r2SCAN run on CsI2 (space group C2/m), +2.25% shear strain between [010] and [100] (remark: without LO-TO splitting) finished: top optical phonon = 155 cm-1